Calculated properties

Crystal  Space group  Case  Method  Remark  Result
bare Ru(0001)  -  reaction Ru(tmm)(CO)3 → Ru(tmm)(CO)2* + CO* (Ru(tmm)(CO)3 = tricarbonyl(trimethylenemethane)ruthenium) at a full inhibitor layer of benzenethiol (bound by PhSH → C6H5* + S* + ½ H2; 1.9 per nm²), 1.57 nm² cell, gas at 10 Pa  transition-state theory on rev-vdW-DF2//r2SCAN+rVV10  not checked against measurements; from a constrained structure, not a true saddle; the inhibitors move aside, over an unknown barrier; the top may be a constrained point on the way into the layer; with estimated vibrations  activation energy of the reaction from the adsorbed state, from the local Arrhenius slope at 250 °C 1.21 eV; decadic logarithm of the rate coefficient in s⁻¹ for reaction out of the adsorbed state at 250 °C 1.2; log10 of the rate constant of the reverse reaction in s⁻¹ at 250 °C -4.0; log10 of the reaction probability per surface collision at 250 °C -12.4
isolated N⁰–Te⁰ atom pair  -  ΔE = E_pair − ΣE_atom, lowest electronic state identified  scalar-relativistic LDA  not checked against measurements  pair interaction energy at an interatomic distance of 0.15 Å 11819.4 eV; pair interaction energy at an interatomic distance of 0.2 Å 6835.3 eV; pair interaction energy at an interatomic distance of 0.25 Å 4227.5 eV; pair interaction energy at an interatomic distance of 0.3 Å 2776.5 eV; pair interaction energy at an interatomic distance of 0.35 Å 1928.0 eV; pair interaction energy at an interatomic distance of 0.4 Å 1394.5 eV
RuO2/AlN/RuO2 stack in short circuit ((0001)-oriented wurtzite film, O-terminated (101) electrodes)  -  single-domain film, 8 cation layers, strained rutile RuO2 contacts lattice-matched to the film  spin-polarized r2SCAN+rVV10 on geometries relaxed without spin  the same calculation in r2SCAN+rVV10 missed its lab check; an electrode reconstructed; an interface reacted; includes any change in the interface's bonding  ferroelectric modulation of the electron barrier height (polarisation away from minus towards the electrode) 1.35 eV
CCHCHCHC* + O* → CCHCCHC* + OH* step on the (0001) surface of Co  -  -  optB88-vdW//rev-vdW-DF2  not checked against measurements  energy of reaction with all species adsorbed separately 0.98 eV
non-crystalline In–Ga–Zn oxide with [In]:[Ga]:[Zn] = 4:2:3  -  O atom (neighbours In at 2.05 Å (which has 5 O), In at 2.06 Å (5 O), In at 2.14 Å (5 O); 2.54 Å from the defect) at an O vacancy holding one H (charge -1; as H on metal; the missing O was bonded to 3 In and 1 Zn; nearest metals In at 1.9 Å, In at 2.2 Å, In at 2.2 Å, In at 2.4 Å and Zn at 2.9 Å)  HSE06 on r2SCAN geometries  such values missed their lab check; a learned potential made the glass; it may ionize in a larger cell; metals trap two of the electrons, and in HSE06 such forms are almost never as stable as charge +1  electric quadrupole coupling constant C_Q of the O-17 nucleus 3.23 MHz; quadrupolar asymmetry parameter η_Q 0.31
gas-phase reaction HN(CH3)2 + cyclo[NHSiH2NHSiH2] → CH3N(CH3)SiH2NHSiH2NH2  -  second reactant: a molecular model of a silazane ring of two Si; surface modeled: silicon nitride  ωB97M-V//ωB97X-D3(BJ)  not checked against measurements; a structure keeps a stray imaginary mode  H(TS) − H(separated reactants) at 298 K on the singlet (S = 0) surface 33.2 kJ/mol
zinc-blende BP  F-43m  interstitial Cr  HSE06 hybrid DFT  a lower state may be missing; a charge may not be stable; this method missed its lab check  maximum stable charge state, q_max 2 e
H transfer from N2H4* to Me-amd* to form HMe-amd* and NH2NH* on Rh(111)  -  HMe-amd: N,N'-dimethylacetamidine, Me-amd: N,N'-dimethylacetamidinate  rev-vdW-DF2  -  N–H distance in the transition state, breaking bond 1.31 Å; N-H bond length in the transition state (forming bond) 1.32 Å; ν_imag of the transition state (magnitude, slab frozen) 1255 cm-1; net charge on the adsorbate at the saddle point (Bader partitioning) -0.40 e; zero-point vibrational energy correction to the forward reaction barrier -0.15 eV
shorted FeCAP made of (001)-oriented Pca21 Hf0.5Zr0.5O2 and (0001)-oriented, zirconium-terminated ZrB2 electrodes  -  single-domain ordered-alloy film of 8 cation layers, abrupt interfaces, AlB2-type ZrB2 coherently strained to the film, cubic fluorite as the polarization reference  RPBE on r2SCAN+rVV10 geometries  the same calculation in HSE06 missed its lab check; the film became distorted at an interface  electron barrier Φ_e at the interface with negative bound polarization charge 0.79 eV; n-type SBH (polarization into the interface) 0.42 eV; hole barrier height for polarization directed away from the interface 3.35 eV; hole barrier Φ_h at the interface with positive bound polarization charge 3.72 eV
non-crystalline In–Ga–Zn oxide with [In]:[Ga]:[Zn] = 3:2:1  -  Ga atom (bonded to 5 O at 1.84 to 2.11 Å), defect-free, melt-quenched sample 1  r2SCAN with semicore states  such values missed their lab check; a learned potential made the glass  ⁷¹Ga C_Q 22.4 MHz
the reaction Ti(CH3NCH2)(N(CH3)2)2(Cp)* → Ti(N(CH3)2)2(Cp)* + CH3NCH2* on N/Ti-terminated TiN(100)  -  -  harmonic transition-state theory on RPBE//rev-vdW-DF2  -  base-10 logarithm of the forward reaction rate constant in s⁻¹ at 200 °C 0.0; base-10 logarithm of the forward reaction rate constant in s⁻¹ at 300 °C 2.4; base-10 logarithm of the forward reaction rate constant in s⁻¹ at 400 °C 4.1; log10 of the reverse rate constant in s⁻¹ at 300 °C, per site at unit coverages -1.3
EtCp adsorbed on Si-terminated IrSi(011) (axes b < a < c)  -  -  RPBE//rev-vdW-DF2  the same calculation in rev-vdW-DF2 missed its lab check  energy of formation from CH4(g) and H2(g) 7.88 eV
Ru-for-Ir substitution in amorphous Ir45Ta55  -  average over sites  PBEsol on r2SCAN geometries  the same calculation in r2SCAN missed its lab check; a learned potential made the glass; only 2 sites gave a value; sites were chosen for an easy hop of the host's atom  activation energy offset from iridium self-diffusion by vacancy hopping (migration energy difference minus vacancy binding energy) -0.06 eV
alpha-TeO2  P41212  Cr on Te's site  HSE06 hybrid DFT  -  d_min(Cr–O), q = -1 1.82 Å; off-center displacement of Cr (charge state -1) 0.25 Å; d_min(Cr–O), q = -2 2.00 Å; off-center displacement of Cr (charge state -2) 0.36 Å
β-ZrF4 (100) surface  -  reaction Zr* + 4 F* + THF(g) → Zr vacancy + ZrF4(THF)(g) at a top Zr atom (originally bonded to 6 F), surface area of 1.54 nm² per cell  rev-vdW-DF2//r2SCAN+rVV10  not checked against measurements  overall energy of reaction per atom etched 1.67 eV
low-density amorphous structure of InGaZnO4 at 4.75 grams per cubic centimetre  -  In atom (bonded to 6 O; 3.78 Å from the defect) at an O vacancy holding one H (charge +1; as H on metal; the missing O was bonded to 2 Ga and 1 Zn; nearest metals Ga at 1.7 Å, Ga at 1.9 Å, Zn at 2.3 Å, Ga at 3.6 Å and In at 3.8 Å)  HSE06 on r2SCAN geometries  such values missed their lab check, which had only other elements; a learned potential made the glass  quadrupole coupling constant C_Q of ¹¹⁵In -94 MHz